Relaxed structures from a DFT study of Ni on Si's site at the 90° Shockley partial in Si (Fd-3m)

They can include metastable forms and reference structures, such as a clean host or a free molecule. Learned potentials proposed many of the starting structures, and made any amorphous part.

The defect in the dipole's cell (NiSi575), relaxed in r2SCAN:
576
Lattice="18.8433 -18.9121 -0.0004 21.0148 18.9121 -0.0003 0 0 15.3992" pbc="T T T"
Si 16.455 -12.989 0.046
Si 23.084 -12.988 0.046
Si 18.671 -12.201 0.04
Si 25.255 -12.151 0.04
Si 11.935 -9.84 0.03
Si 18.64 -9.84 -0.001
Si 14.173 -9.041 -0.001
Si 9.705 -5.787 0.047
Si 30.734 5.817 0.037
Si 32.96 6.677 0.045
Si 26.262 9.039 0.002
Si 28.496 9.854 0.032
Si 15.158 12.179 0.035
Si 21.752 12.208 0.037
Si 17.334 13.004 0.039
Si 23.968 12.993 0.047
Si 21.006 -16.151 0.1
Si 16.552 -15.35 0.086
Si 7.474 -6.658 0.051
Si 9.694 -3.37 0.068
Si 31.767 -2.856 0.074
Si 5.063 -2.749 0.108
Si 35.354 2.758 0.097
Si 8.647 2.9 0.129
Si 30.76 3.414 0.053
Si 4.339 3.57 0.102
Si 17.231 15.357 0.089
Si 23.867 15.354 0.091
Si 19.409 16.162 0.097
Si 37.919 -0.395 0.189
Si 2.474 0.402 0.19
Si 35.649 0.398 0.244
Si 31.221 -0.58 0.29
Si 4.733 -0.393 0.259
Si 9.089 0.621 0.533
Si 11.361 0.632 1.425
Ni 29.32 -0.44 1.596
Si 15.751 -0.392 1.692
Si 24.728 0.373 1.693
Si 13.149 -3.47 1.825
Si 19.904 -3.54 1.83
Si 26.494 -3.519 1.844
Si 15.451 -2.738 1.82
Si 22.141 -2.738 1.823
Si 22.446 -0.392 1.752
Si 18.017 0.396 1.755
Si 18.292 2.745 1.817
Si 24.997 2.722 1.821
Si 11.777 2.914 1.785
Si 27.305 3.433 1.828
Si 20.53 3.546 1.829
Si 13.991 3.603 1.804
Si 14.051 5.943 1.844
Si 15.292 -9.839 1.928
Si 21.955 -9.833 1.921
Si 28.516 -9.79 1.869
Si 17.524 -9.055 1.918
Si 24.153 -9.016 1.913
Si 30.717 -6.761 1.861
Si 17.559 -6.69 1.877
Si 24.183 -6.665 1.878
Si 13.085 -5.851 1.879
Si 19.792 -5.9 1.87
Si 26.395 -5.878 1.863
Si 28.654 -2.61 1.865
Si 27.355 5.828 1.884
Si 20.635 5.906 1.867
Si 16.258 6.708 1.866
Si 22.87 6.692 1.877
Si 9.684 6.805 1.863
Si 16.278 9.053 1.905
Si 22.9 9.056 1.917
Si 11.894 9.829 1.866
Si 25.134 9.836 1.929
Si 18.475 9.856 1.915
Si 17.692 -16.141 2.019
Si 19.891 -15.347 2.016
Si 13.086 -13.02 1.976
Si 19.788 -12.989 1.97
Si 15.314 -12.212 1.965
Si 21.987 -12.19 1.964
Si 10.815 -9.025 1.957
Si 10.827 -6.619 1.96
Si 32.893 -5.953 1.954
Si 6.317 -5.889 1.981
Si 32.821 -3.617 2.014
Si 6.242 -3.515 2.019
Si 34.961 -2.757 2.018
Si 8.464 -2.648 2.029
Si 31.942 2.666 2.01
Si 5.438 2.77 2.037
Si 34.173 3.518 2.009
Si 7.566 3.663 2.042
Si 7.507 5.996 1.97
Si 29.602 6.624 1.955
Si 29.611 9.031 1.957
Si 18.435 12.21 1.957
Si 25.107 12.21 1.966
Si 20.635 13.001 1.967
Si 20.527 15.357 2.012
Si 22.725 16.149 2.022
Si 1.399 -0.402 2.107
Si 34.494 -0.429 2.148
Si 39.002 0.409 2.099
Si 5.802 0.422 2.208
Si 32.129 0.299 2.286
Si 8.084 -0.31 2.392
Si 12.377 -0.301 3.419
Si 27.997 0.116 3.391
Si 25.705 -0.425 3.644
Si 14.672 0.41 3.592
Si 29.621 -3.691 3.736
Si 25.392 -2.759 3.747
Si 12.025 -2.643 3.741
Si 19.096 -0.399 3.685
Si 21.358 0.403 3.685
Si 28.406 2.537 3.72
Si 15 2.754 3.72
Si 21.62 2.754 3.749
Si 17.224 3.541 3.744
Si 23.886 3.532 3.748
Si 10.774 3.762 3.736
Si 18.634 -9.845 3.848
Si 25.226 -9.818 3.841
Si 20.849 -9.053 3.84
Si 14.166 -9.049 3.849
Si 27.422 -9.041 3.798
Si 14.196 -6.667 3.809
Si 20.877 -6.696 3.801
Si 27.423 -6.718 3.785
Si 29.629 -6.012 3.77
Si 16.451 -5.9 3.797
Si 23.088 -5.896 3.796
Si 16.553 -3.536 3.752
Si 23.181 -3.546 3.759
Si 18.816 -2.75 3.751
Si 17.325 5.898 3.785
Si 23.978 5.897 3.795
Si 10.779 6.068 3.775
Si 19.541 6.698 3.796
Si 26.235 6.656 3.806
Si 12.996 6.751 3.773
Si 26.26 9.042 3.848
Si 12.995 9.074 3.79
Si 19.57 9.057 3.834
Si 15.192 9.848 3.83
Si 21.786 9.847 3.845
Si 21.005 -16.152 3.949
Si 16.546 -15.353 3.934
Si 16.451 -12.993 3.894
Si 23.083 -12.99 3.895
Si 18.667 -12.205 3.888
Si 25.255 -12.154 3.888
Si 11.927 -9.853 3.88
Si 7.474 -6.658 3.9
Si 9.704 -5.787 3.896
Si 9.695 -3.37 3.917
Si 35.346 2.756 3.943
Si 30.712 3.36 3.905
Si 30.711 5.783 3.892
Si 32.943 6.657 3.897
Si 28.495 9.854 3.881
Si 15.154 12.185 3.871
Si 21.751 12.208 3.885
Si 17.331 13.007 3.884
Si 23.968 12.993 3.895
Si 17.226 15.361 3.935
Si 23.867 15.354 3.938
Si 19.405 16.162 3.939
Si 31.759 -2.865 3.972
Si 5.063 -2.75 3.956
Si 37.893 -0.397 4.007
Si 2.473 0.401 4.037
Si 35.609 0.391 4.047
Si 8.648 2.899 3.979
Si 4.338 3.569 3.951
Si 4.733 -0.393 4.108
Si 31.246 -0.599 4.354
Si 9.091 0.62 4.383
Si 29.005 -0.629 5.321
Si 11.364 0.632 5.275
Si 15.749 -0.391 5.542
Si 22.401 -0.39 5.623
Si 18.015 0.396 5.604
Si 24.653 0.399 5.579
Si 11.778 2.914 5.635
Si 28.519 -9.792 5.719
Si 30.729 -6.763 5.706
Si 17.557 -6.691 5.728
Si 24.157 -6.698 5.725
Si 13.084 -5.852 5.729
Si 19.789 -5.901 5.722
Si 26.361 -5.928 5.707
Si 26.421 -3.593 5.672
Si 13.149 -3.471 5.674
Si 19.895 -3.542 5.685
Si 28.636 -2.911 5.674
Si 15.45 -2.737 5.671
Si 22.128 -2.738 5.681
Si 18.291 2.745 5.666
Si 24.974 2.739 5.677
Si 27.285 3.431 5.658
Si 20.529 3.546 5.677
Si 13.993 3.602 5.654
Si 27.347 5.828 5.718
Si 14.052 5.942 5.693
Si 20.634 5.906 5.716
Si 16.26 6.708 5.713
Si 22.869 6.692 5.724
Si 9.686 6.803 5.712
Si 16.278 9.053 5.75
Si 11.898 9.828 5.711
Si 13.09 -13.016 5.826
Si 19.782 -12.996 5.819
Si 15.316 -12.209 5.814
Si 21.98 -12.201 5.814
Si 15.293 -9.838 5.778
Si 21.943 -9.847 5.77
Si 17.524 -9.054 5.768
Si 10.812 -9.027 5.806
Si 24.139 -9.04 5.763
Si 10.826 -6.621 5.809
Si 32.911 -5.97 5.808
Si 6.316 -5.888 5.83
Si 7.507 5.995 5.819
Si 29.595 6.621 5.804
Si 29.608 9.028 5.806
Si 22.899 9.056 5.765
Si 25.132 9.838 5.776
Si 18.476 9.854 5.763
Si 18.435 12.209 5.803
Si 25.106 12.211 5.814
Si 20.634 13.001 5.814
Si 17.687 -16.145 5.865
Si 19.886 -15.352 5.864
Si 32.851 -3.639 5.873
Si 6.242 -3.515 5.868
Si 34.981 -2.754 5.875
Si 8.464 -2.648 5.878
Si 1.388 -0.404 5.945
Si 38.983 0.403 5.93
Si 31.954 2.662 5.863
Si 5.438 2.769 5.886
Si 34.175 3.525 5.858
Si 7.566 3.662 5.89
Si 20.526 15.358 5.857
Si 22.725 16.148 5.868
Si 34.595 -0.41 6.028
Si 5.802 0.421 6.056
Si 8.084 -0.31 6.241
Si 32.315 0.324 6.19
Si 12.38 -0.3 7.272
Si 28.023 0.31 7.302
Si 14.677 0.411 7.447
Si 19.081 -0.398 7.544
Si 25.738 -0.402 7.471
Si 27.419 -9.051 7.648
Si 27.421 -6.733 7.632
Si 29.641 -6.059 7.634
Si 16.451 -5.9 7.648
Si 23.095 -5.889 7.645
Si 29.65 -3.759 7.609
Si 16.55 -3.536 7.604
Si 23.197 -3.533 7.607
Si 18.811 -2.749 7.606
Si 25.418 -2.746 7.589
Si 12.026 -2.643 7.592
Si 21.333 0.408 7.552
Si 28.397 2.647 7.597
Si 15.001 2.757 7.573
Si 21.612 2.758 7.603
Si 17.226 3.54 7.596
Si 23.874 3.544 7.607
Si 10.774 3.761 7.586
Si 17.326 5.898 7.635
Si 23.973 5.905 7.648
Si 10.779 6.067 7.625
Si 19.543 6.696 7.647
Si 12.996 6.751 7.621
Si 12.997 9.073 7.64
Si 16.455 -12.988 7.744
Si 23.08 -12.994 7.745
Si 18.67 -12.202 7.738
Si 25.253 -12.16 7.739
Si 11.929 -9.848 7.73
Si 18.637 -9.842 7.698
Si 25.223 -9.827 7.691
Si 14.168 -9.047 7.698
Si 20.851 -9.049 7.69
Si 7.473 -6.657 7.75
Si 14.197 -6.665 7.659
Si 20.881 -6.691 7.651
Si 9.704 -5.787 7.746
Si 30.718 5.794 7.741
Si 26.231 6.657 7.651
Si 32.948 6.665 7.746
Si 26.258 9.043 7.694
Si 19.57 9.055 7.685
Si 15.197 9.838 7.681
Si 21.787 9.844 7.696
Si 28.494 9.855 7.729
Si 15.166 12.171 7.724
Si 21.751 12.206 7.734
Si 17.34 13.002 7.736
Si 23.967 12.99 7.746
Si 21.003 -16.154 7.797
Si 16.553 -15.348 7.784
Si 9.695 -3.37 7.767
Si 31.774 -2.888 7.813
Si 5.062 -2.75 7.805
Si 35.357 2.76 7.794
Si 8.647 2.899 7.828
Si 30.727 3.379 7.757
Si 4.336 3.566 7.8
Si 17.242 15.355 7.787
Si 23.867 15.352 7.787
Si 19.417 16.161 7.792
Si 37.936 -0.394 7.874
Si 2.467 0.399 7.878
Si 35.679 0.403 7.925
Si 4.729 -0.394 7.952
Si 31.325 -0.608 8.189
Si 9.089 0.62 8.233
Si 29.07 -0.623 9.127
Si 11.361 0.632 9.125
Si 15.754 -0.391 9.4
Si 24.676 0.403 9.419
Si 26.435 -3.589 9.516
Si 13.15 -3.469 9.526
Si 19.9 -3.54 9.534
Si 28.649 -2.9 9.503
Si 15.452 -2.736 9.524
Si 22.136 -2.735 9.528
Si 22.417 -0.387 9.469
Si 18.021 0.396 9.47
Si 18.292 2.746 9.521
Si 24.978 2.748 9.526
Si 11.777 2.915 9.486
Si 20.532 3.546 9.537
Si 27.276 3.484 9.527
Si 13.99 3.607 9.505
Si 14.049 5.949 9.547
Si 15.295 -9.835 9.628
Si 21.946 -9.844 9.62
Si 28.519 -9.797 9.57
Si 17.526 -9.052 9.618
Si 24.142 -9.038 9.611
Si 30.738 -6.787 9.569
Si 17.559 -6.689 9.578
Si 24.163 -6.694 9.573
Si 13.085 -5.85 9.579
Si 19.792 -5.899 9.572
Si 26.369 -5.926 9.552
Si 20.636 5.905 9.571
Si 27.342 5.86 9.58
Si 16.259 6.706 9.565
Si 22.871 6.691 9.583
Si 9.684 6.799 9.563
Si 16.279 9.049 9.603
Si 22.9 9.056 9.619
Si 11.902 9.811 9.571
Si 25.135 9.829 9.63
Si 18.477 9.853 9.615
Si 17.695 -16.142 9.716
Si 19.891 -15.349 9.715
Si 13.094 -13.013 9.675
Si 19.786 -12.993 9.669
Si 15.32 -12.206 9.663
Si 21.983 -12.199 9.663
Si 10.815 -9.022 9.656
Si 10.827 -6.617 9.659
Si 32.918 -5.984 9.656
Si 6.316 -5.888 9.68
Si 32.865 -3.655 9.717
Si 6.24 -3.515 9.718
Si 34.991 -2.759 9.721
Si 8.462 -2.648 9.728
Si 31.964 2.662 9.711
Si 5.435 2.767 9.736
Si 34.183 3.528 9.707
Si 7.564 3.66 9.741
Si 7.506 5.992 9.67
Si 29.598 6.631 9.654
Si 29.611 9.035 9.655
Si 18.438 12.207 9.656
Si 25.107 12.206 9.666
Si 20.637 12.999 9.666
Si 20.533 15.355 9.71
Si 22.73 16.147 9.72
Si 1.408 -0.403 9.802
Si 39.017 0.409 9.79
Si 34.625 -0.41 9.875
Si 5.795 0.419 9.905
Si 32.348 0.321 10.037
Si 8.08 -0.31 10.09
Si 12.375 -0.3 11.12
Si 28.063 0.322 11.107
Si 25.777 -0.397 11.307
Si 14.67 0.412 11.294
Si 25.431 -2.739 11.432
Si 12.024 -2.642 11.441
Si 19.111 -0.398 11.403
Si 21.381 0.402 11.42
Si 28.41 2.655 11.436
Si 14.999 2.757 11.421
Si 17.223 3.543 11.448
Si 10.773 3.763 11.437
Si 18.64 -9.839 11.548
Si 25.225 -9.824 11.541
Si 14.171 -9.043 11.548
Si 20.855 -9.046 11.54
Si 27.421 -9.047 11.496
Si 14.2 -6.662 11.509
Si 20.886 -6.687 11.5
Si 27.425 -6.728 11.48
Si 29.642 -6.045 11.482
Si 16.456 -5.897 11.498
Si 23.1 -5.884 11.492
Si 29.658 -3.742 11.45
Si 16.558 -3.534 11.455
Si 23.208 -3.528 11.454
Si 18.822 -2.748 11.458
Si 21.624 2.755 11.459
Si 23.889 3.533 11.468
Si 17.325 5.9 11.487
Si 23.98 5.897 11.505
Si 10.778 6.069 11.478
Si 19.542 6.698 11.499
Si 26.237 6.652 11.523
Si 12.993 6.756 11.481
Si 12.993 9.081 11.508
Si 19.571 9.057 11.536
Si 15.197 9.836 11.534
Si 21.787 9.846 11.548
Si 21.004 -16.153 11.649
Si 16.56 -15.345 11.634
Si 16.459 -12.985 11.593
Si 23.081 -12.992 11.595
Si 18.674 -12.199 11.588
Si 25.254 -12.158 11.589
Si 11.932 -9.844 11.579
Si 7.473 -6.656 11.599
Si 9.704 -5.786 11.596
Si 9.693 -3.369 11.617
Si 31.792 -2.893 11.65
Si 35.365 2.763 11.642
Si 30.736 3.389 11.6
Si 30.724 5.802 11.587
Si 32.954 6.67 11.594
Si 26.261 9.04 11.557
Si 28.494 9.857 11.58
Si 15.166 12.168 11.579
Si 21.752 12.207 11.587
Si 17.339 13 11.588
Si 23.969 12.99 11.597
Si 17.242 15.352 11.637
Si 23.868 15.353 11.64
Si 19.419 16.159 11.642
Si 5.063 -2.75 11.657
Si 37.952 -0.394 11.721
Si 2.471 0.4 11.74
Si 8.646 2.9 11.679
Si 4.337 3.567 11.651
Si 4.731 -0.394 11.809
Si 35.703 0.408 11.769
Si 31.355 -0.612 12.015
Si 9.087 0.62 12.082
Si 29.11 -0.599 12.938
Si 11.359 0.631 12.975
Si 15.749 -0.391 13.243
Si 28.654 -2.873 13.343
Si 22.489 -0.391 13.34
Si 18.015 0.397 13.309
Si 24.792 0.379 13.31
Si 11.776 2.914 13.336
Si 28.517 -9.786 13.423
Si 17.565 -6.685 13.428
Si 24.167 -6.689 13.421
Si 30.715 -6.738 13.442
Si 13.085 -5.85 13.429
Si 19.8 -5.895 13.423
Si 26.371 -5.917 13.398
Si 26.443 -3.58 13.363
Si 13.149 -3.469 13.374
Si 19.915 -3.536 13.386
Si 15.45 -2.736 13.371
Si 22.157 -2.734 13.383
Si 18.292 2.746 13.368
Si 25.004 2.73 13.388
Si 27.309 3.428 13.401
Si 20.531 3.547 13.383
Si 13.99 3.602 13.354
Si 27.359 5.826 13.447
Si 14.051 5.942 13.396
Si 20.635 5.907 13.419
Si 16.258 6.708 13.417
Si 22.87 6.692 13.431
Si 9.685 6.807 13.415
Si 11.89 9.847 13.434
Si 13.1 -13.006 13.524
Si 19.785 -12.993 13.52
Si 15.325 -12.201 13.513
Si 21.983 -12.197 13.514
Si 15.299 -9.831 13.478
Si 21.948 -9.842 13.47
Si 10.816 -9.022 13.506
Si 17.531 -9.049 13.468
Si 24.143 -9.033 13.46
Si 10.827 -6.617 13.508
Si 32.913 -5.981 13.507
Si 6.317 -5.888 13.531
Si 7.507 5.997 13.521
Si 29.604 6.631 13.504
Si 29.611 9.035 13.504
Si 16.278 9.053 13.457
Si 22.9 9.056 13.468
Si 25.134 9.836 13.482
Si 18.476 9.854 13.466
Si 18.437 12.208 13.509
Si 25.107 12.21 13.517
Si 20.636 13.001 13.518
Si 17.692 -16.143 13.569
Si 19.89 -15.35 13.566
Si 32.857 -3.656 13.566
Si 6.242 -3.515 13.57
Si 34.985 -2.76 13.568
Si 8.463 -2.648 13.579
Si 31.975 2.68 13.553
Si 5.437 2.77 13.587
Si 34.193 3.536 13.554
Si 7.566 3.664 13.592
Si 20.528 15.358 13.564
Si 22.727 16.148 13.573
Si 1.399 -0.403 13.66
Si 34.646 -0.41 13.708
Si 39 0.407 13.655
Si 32.387 0.346 13.847
Si 5.801 0.422 13.758
Si 8.082 -0.31 13.942
Si 12.376 -0.301 14.969
Si 28.38 0.191 15.085
Si 14.672 0.41 15.143
Si 19.097 -0.399 15.237
Si 25.944 -0.435 15.207
Si 21.36 0.403 15.242
Si 27.421 -9.032 15.35
Si 27.419 -6.707 15.336
Si 16.455 -5.897 15.346
Si 23.108 -5.883 15.345
Si 16.555 -3.534 15.301
Si 23.224 -3.529 15.31
Si 18.818 -2.748 15.301
Si 25.455 -2.746 15.297
Si 12.025 -2.643 15.291
Si 28.482 2.607 15.327
Si 14.999 2.754 15.27
Si 21.622 2.754 15.302
Si 17.224 3.542 15.296
Si 23.888 3.533 15.31
Si 10.773 3.762 15.286
Si 17.325 5.899 15.336
Si 23.979 5.897 15.349
Si 10.778 6.068 15.326
Si 19.541 6.698 15.347
Si 12.995 6.751 15.324
Si 12.994 9.074 15.346
Si 25.226 -9.815 15.392
Si 20.856 -9.045 15.39
Si 14.2 -6.661 15.358
Si 20.891 -6.687 15.352
Si 29.611 -5.962 15.358
Si 29.602 -3.623 15.356
Si 26.238 6.651 15.366
Si 19.57 9.057 15.386
Si 15.193 9.844 15.386
Si 21.787 9.847 15.397
